DFT results

At the DFT (r2SCAN) level, NaTaN2 (space group R-3m) shows a bulk modulus of 148 GPa.